First-principles data

CaZrCu$_{2}$ (P4/mmm)
functional: LDA
density of states within about 0.4 eV of the Fermi level: 0.815 states/eV per atom

Ba$_{2}$IrPtGe (P4/nmm)
functional: rev-vdW-DF2
density of states within about 0.4 eV of the Fermi level: 0.413 states/eV per atom